Calculated properties

Task: estimate the SG4 result for orthorhombic Cd3Hg3Se2Te4 (C222, #21).
Answer: Voigt–Reuss–Hill shear modulus 13.42 GPa, E_VRH 36.54 GPa, highest phonon frequency at q = 0 for the cell used in the calculation 173.5 1/cm, E_mix (ref. Hg3SeTe2 and Cd3SeTe2, both I-4m2) 4.142 meV atom⁻¹, Poisson's ratio (Voigt–Reuss–Hill average) 0.361 and longitudinal sound speed in the polycrystalline material 2.999 km s⁻¹

Q: What does MACE-MPA-0 (machine-learned potential) give for monoclinic Ca2La4Co3Ni (Cm, #8) (remark: doubtful: it relaxed to a cell whose proportions differ from the given one's by over 8%)?
A: The Voigt–Reuss–Hill shear modulus is 13.11 GPa, the E_VRH is 34.47 GPa, the highest phonon frequency at q = 0 for the cell used in the calculation is 159.6 1/cm, the E_mix (ref. CaLa2Ni2 and CaLa2Co2, both Cmmm) is 5.335 meV atom⁻¹, the Poisson's ratio (Voigt–Reuss–Hill average) is 0.315 and the longitudinal sound speed in the polycrystalline material is 2.986 km s⁻¹.

Q: What does HISS+SOC give for rhombohedral CsCP (R3m, #160)?
A: The Voigt–Reuss–Hill shear modulus is 2.39 GPa, the E_VRH is 6.44 GPa, the highest phonon frequency at q = 0 for the cell used in the calculation is 1311 1/cm, the Poisson's ratio (Voigt–Reuss–Hill average) is 0.348, the longitudinal sound speed in the polycrystalline material is 2.091 km s⁻¹ and the aggregate shear-wave velocity VS is 1.010 km s⁻¹.

Task: estimate the SevenNet-0 (machine-learned potential) result for trigonal Ba2ZnH6 (P-3m1, #164).
Answer: Voigt–Reuss–Hill shear modulus 17.77 GPa, E_VRH 46.23 GPa, elastic constant C11 87.57 GPa, elastic constant C12 33.89 GPa, elastic constant C13 21.48 GPa and elastic constant C33 44.28 GPa

Q: What does MACE-MPA-0 (machine-learned potential) give for tetragonal BaPt2Li4 (I4/mmm, #139) (remark: doubtful: the cell is unstable against strain in DFT)?
A: The Voigt–Reuss–Hill shear modulus is 11.11 GPa, the E_VRH is 31.25 GPa, the elastic constant C11 is 66.52 GPa, the elastic constant C12 is 64.72 GPa, the elastic constant C13 is 28.78 GPa and the elastic constant C33 is 123.5 GPa.

Task: estimate the PET-MAD-S 1.6 (machine-learned potential) result for trigonal LaCoPoO6 (P312, #149).
Answer: Voigt–Reuss–Hill shear modulus 52.92 GPa, E_VRH 140.6 GPa, elastic constant C11 239.9 GPa, elastic constant C12 119.0 GPa, elastic constant C13 96.17 GPa and elastic constant C33 161.8 GPa

Task: estimate the DFT (PBEsol) result for orthorhombic ordered KCuS0.5Se0.5 (Amm2, #38).
Answer: Voigt–Reuss–Hill shear modulus 9.08 GPa, E_VRH 23.55 GPa, Poisson's ratio (Voigt–Reuss–Hill average) 0.296, longitudinal sound speed in the polycrystalline material 3.170 km s⁻¹ and aggregate shear-wave velocity VS 1.706 km s⁻¹

Q: What does PET-MAD-S 1.6 (machine-learned potential) give for monoclinic MgGaAlSe2Te2 (C2, #5)?
A: The Voigt–Reuss–Hill shear modulus is 18.98 GPa, the E_VRH is 47.95 GPa, the Poisson's ratio (Voigt–Reuss–Hill average) is 0.263, the longitudinal sound speed in the polycrystalline material is 3.679 km s⁻¹, the aggregate shear-wave velocity VS is 2.085 km s⁻¹ and the θD from the mean sound velocity is 224.6 K.

Q: What does MACE-MPA-0 (machine-learned potential) give for MoWO5 (Amm2)?
A: The Voigt–Reuss–Hill shear modulus is 54.91 GPa, the E_VRH is 147.8 GPa, the Poisson's ratio (Voigt–Reuss–Hill average) is 0.346, the longitudinal sound speed in the polycrystalline material is 6.257 km s⁻¹, the aggregate shear-wave velocity VS is 3.035 km s⁻¹ and the θD from the mean sound velocity is 418.2 K.

Q: What does BLYP give for trigonal KAgSnF6 (P312, #149)?
A: The Voigt–Reuss–Hill shear modulus is 9.69 GPa, the E_VRH is 25.70 GPa, the elastic constant C11 is 51.59 GPa, the elastic constant C12 is 32.68 GPa and the elastic constant C13 is 16.31 GPa.

Q: What does r2SCAN+rVV10 give for triclinic Sb2AsBi9 (P1, #1)?
A: The Voigt–Reuss–Hill shear modulus is 18.33 GPa, the E_VRH is 46.99 GPa and the Poisson's ratio (Voigt–Reuss–Hill average) is 0.282.

Task: estimate the PET-OMAD-S (machine-learned potential) result for trigonal ordered Rb0.5K0.5CdAs (P-3m1, #164).
Answer: Voigt–Reuss–Hill shear modulus 17.96 GPa, E_VRH 44.37 GPa, elastic constant C11 83.91 GPa, elastic constant C12 32.57 GPa, elastic constant C13 9.01 GPa and elastic constant C33 28.16 GPa

Q: What does MACE-MPA-0 (machine-learned potential) give for orthorhombic Tl2PdClBr3 (Amm2, #38)?
A: The Voigt–Reuss–Hill shear modulus is 5.23 GPa, the E_VRH is 13.51 GPa, the Poisson's ratio (Voigt–Reuss–Hill average) is 0.293, the longitudinal sound speed in the polycrystalline material is 1.883 km s⁻¹, the aggregate shear-wave velocity VS is 1.019 km s⁻¹ and the θD from the mean sound velocity is 101.4 K.

Task: estimate the PET-OMAD-S (machine-learned potential) result for orthorhombic ordered W0.5Mo0.5Ru2Ir (Amm2, #38).
Answer: Voigt–Reuss–Hill shear modulus 172.3 GPa, E_VRH 437.9 GPa, Poisson's ratio (Voigt–Reuss–Hill average) 0.270, longitudinal sound speed in the polycrystalline material 5.870 km s⁻¹, aggregate shear-wave velocity VS 3.292 km s⁻¹ and θD from the mean sound velocity 453.2 K

Task: estimate the DFT-LDA result for Mg2SCl2 (R-3m).
Answer: Voigt–Reuss–Hill shear modulus 25.12 GPa, E_VRH 62.83 GPa, elastic constant C11 102.5 GPa, elastic constant C12 27.22 GPa and elastic constant C13 20.44 GPa

Q: What does DFT (PBEsol) give for TlZnF3 (Pm-3m)?
A: The Voigt–Reuss–Hill shear modulus is 31.70 GPa, the E_VRH is 84.49 GPa, the elastic constant C11 is 124.0 GPa, the elastic constant C12 is 64.20 GPa and the elastic constant C44 is 32.96 GPa.

Q: What does PET-OMat-S (machine-learned potential) give for rhombohedral Y3S2 (R-3m, #166)?
A: The Voigt–Reuss–Hill shear modulus is 38.82 GPa, the E_VRH is 98.35 GPa, the elastic constant C11 is 125.1 GPa, the elastic constant C12 is 30.11 GPa, the elastic constant C13 is 50.33 GPa and the elastic constant C33 is 122.2 GPa.

Q: What does PBEsol+D3 give for SrSbH (R3m)?
A: The Voigt–Reuss–Hill shear modulus is 17.87 GPa, the E_VRH is 45.40 GPa, the elastic constant C11 is 58.88 GPa, the elastic constant C12 is 20.07 GPa, the elastic constant C13 is 23.19 GPa and the elastic constant C33 is 46.84 GPa.

Task: estimate the DFT (PBEsol) result for rhombohedral ordered In0.8Ga0.2P0.4Sb0.6 (R3m, #160).
Answer: Voigt–Reuss–Hill shear modulus 24.46 GPa, E_VRH 63.33 GPa, elastic constant C11 87.24 GPa, elastic constant C12 35.96 GPa, elastic constant C13 29.34 GPa and elastic constant C33 99.36 GPa

Q: What does Stillinger-Weber (force field) give for rhombohedral Hg3S2Te (R3m, #160)?
A: The Voigt–Reuss–Hill shear modulus is 17.57 GPa, the E_VRH is 47.70 GPa, the elastic constant C11 is 76.12 GPa, the elastic constant C12 is 44.33 GPa, the elastic constant C13 is 43.01 GPa and the elastic constant C33 is 90.27 GPa.

Task: estimate the rigid-ion Morse (force field) result for Sr6ZrO8 (Fm-3m).
Answer: Voigt–Reuss–Hill shear modulus 40.35 GPa, E_VRH 101.7 GPa, elastic constant C11 139.9 GPa, elastic constant C12 36.23 GPa, elastic constant C44 34.10 GPa and Poisson's ratio (Voigt–Reuss–Hill average) 0.261

Task: estimate the PET-MAD-S 1.6 (machine-learned potential) result for tetragonal ordered Cs0.5Rb0.5SrP (P4mm, #99).
Answer: Voigt–Reuss–Hill shear modulus 9.09 GPa, E_VRH 23.74 GPa, elastic constant C11 42.00 GPa, elastic constant C12 5.30 GPa, elastic constant C13 13.52 GPa and elastic constant C33 34.67 GPa

Task: estimate the DFT (PBEsol) result for monoclinic Sr4SbAs3H4 (Cm, #8).
Answer: Voigt–Reuss–Hill shear modulus 20.31 GPa, E_VRH 50.99 GPa, highest phonon frequency at q = 0 for the cell used in the calculation 1862 1/cm, E_mix (ref. SrAsH and SrSbH, both P21/m) 11.40 meV atom⁻¹, Poisson's ratio (Voigt–Reuss–Hill average) 0.255 and longitudinal sound speed in the polycrystalline material 3.771 km s⁻¹

Task: estimate the PET-MAD-S 1.6 (machine-learned potential) result for tetragonal GaAl2BN4 (I-42m, #121).
Answer: Voigt–Reuss–Hill shear modulus 150.7 GPa, E_VRH 369.2 GPa, elastic constant C11 351.2 GPa, elastic constant C12 156.3 GPa, elastic constant C13 162.9 GPa and elastic constant C33 347.6 GPa

Task: estimate the PET-OMat-S (machine-learned potential) result for orthorhombic Sr2BeP2 (Cmc21, #36).
Answer: Voigt–Reuss–Hill shear modulus 27.22 GPa, E_VRH 67.85 GPa, Poisson's ratio (Voigt–Reuss–Hill average) 0.246, longitudinal sound speed in the polycrystalline material 4.956 km s⁻¹, aggregate shear-wave velocity VS 2.876 km s⁻¹ and θD from the mean sound velocity 325.6 K

Task: estimate the PET-OMAD-S (machine-learned potential) result for tetragonal TaSiBi (P4/nmm, #129).
Answer: Voigt–Reuss–Hill shear modulus 71.44 GPa, E_VRH 179.0 GPa, elastic constant C11 187.0 GPa, elastic constant C12 103.4 GPa, elastic constant C13 89.16 GPa and elastic constant C33 155.9 GPa

Task: estimate the PET-OMat-S (machine-learned potential) result for Nb6Mo2WPt3 (Immm).
Answer: Voigt–Reuss–Hill shear modulus 32.81 GPa, E_VRH 93.51 GPa, Poisson's ratio (Voigt–Reuss–Hill average) 0.425, longitudinal sound speed in the polycrystalline material 4.519 km s⁻¹, aggregate shear-wave velocity VS 1.631 km s⁻¹ and θD from the mean sound velocity 214.4 K

Q: What does DFT (PBEsol) give for orthorhombic ordered PbS0.75Se0.25 (Pmmm, #47)?
A: The Voigt–Reuss–Hill shear modulus is 31.84 GPa, the E_VRH is 80.79 GPa, the Poisson's ratio (Voigt–Reuss–Hill average) is 0.269, the longitudinal sound speed in the polycrystalline material is 3.572 km s⁻¹, the aggregate shear-wave velocity VS is 2.009 km s⁻¹ and the θD from the mean sound velocity is 223.5 K.

Q: What does DFT (PBEsol) give for orthorhombic Al4NP2As (Amm2, #38)?
A: The Voigt–Reuss–Hill shear modulus is 44.86 GPa, the E_VRH is 115.6 GPa, the Poisson's ratio (Voigt–Reuss–Hill average) is 0.289, the empirical Vickers hardness estimate is 6.774 GPa, the longitudinal sound speed in the polycrystalline material is 7.119 km s⁻¹ and the aggregate shear-wave velocity VS is 3.879 km s⁻¹.

Task: estimate the PET-OMAD-S (machine-learned potential) result for PtAgCuAl3 (Pmm2).
Answer: Voigt–Reuss–Hill shear modulus 19.66 GPa, E_VRH 55.62 GPa, Poisson's ratio (Voigt–Reuss–Hill average) 0.414, longitudinal sound speed in the polycrystalline material 4.290 km s⁻¹, aggregate shear-wave velocity VS 1.640 km s⁻¹ and θD from the mean sound velocity 215.6 K

Q: What does PET-MAD-S 1.6 (machine-learned potential) give for tetragonal TiPtAu (P4/nmm, #129)?
A: The Voigt–Reuss–Hill shear modulus is 47.10 GPa, the E_VRH is 128.7 GPa, the elastic constant C11 is 182.0 GPa, the elastic constant C12 is 161.8 GPa, the elastic constant C13 is 126.6 GPa and the elastic constant C33 is 257.8 GPa.

Task: estimate the EAM (force field) result for cubic ZrAuCuAl (F-43m, #216).
Answer: Voigt–Reuss–Hill shear modulus 11.90 GPa, E_VRH 34.41 GPa, elastic constant C11 106.6 GPa, elastic constant C12 105.6 GPa, elastic constant C44 37.38 GPa and Poisson's ratio (Voigt–Reuss–Hill average) 0.446